A surface Ga atom (bonded to H and 3 O; 1.9 Å below the adsorbate-free surface's top heavy atom) beside reacted SiH3(NMe2) (split into C2H8NSi (on O and Zn) and H (on Ga)) on clean amorphous InGaZnO4 surface (coverage 0.86 × 10¹⁴ cm⁻²) was studied in HSE06 ΔSCF on r2SCAN+rVV10 geometries (remark: its lab check passed, but had no case like this; one small patch, and a learned potential made the glass; other products may be lower), where its binding energy offset of the gallium 2p3/2 photoemission peak from the substrate's own peak equals -0.13 eV.